clean copper (110) versus OH-terminated amorphous HfO2 (6.7 OH/nm²), initial uptake of tetrakis(dimethylamido)hafnium after the inhibitor butanethiol (100 Pa; a full layer wherever it stays), precursor partial pressure 10 Pa by transition-state theory on optB88-vdW//r2SCAN+rVV10 (no better than guessing on published processes) (remark: r2SCAN+rVV10 missed its lab check on sticking probabilities; first steps on ideal surfaces, not a film's selectivity; one patch of a glass that a learned potential made; the limits are for a further step that takes 1 s or no time; this approach missed its lab check on selectivity; uptake on Cu(110) is rough; uptake on HfO2 may be too low) → lower bound on the orders of magnitude by which uptake is faster on Cu(110) than on HfO2 at 150 °C -43.7, lower bound on the orders of magnitude by which uptake is faster on Cu(110) than on HfO2 at 250 °C -37.2, lower bound on the orders of magnitude by which uptake is faster on Cu(110) than on HfO2 at 350 °C -32.7, maximum log10 ratio of uptake rates, Cu(110) over HfO2, at 150 °C (upper bound) -26.0, maximum log10 ratio of uptake rates, Cu(110) over HfO2, at 250 °C (upper bound) -20.6, maximum log10 ratio of uptake rates, Cu(110) over HfO2, at 350 °C (upper bound) -17.0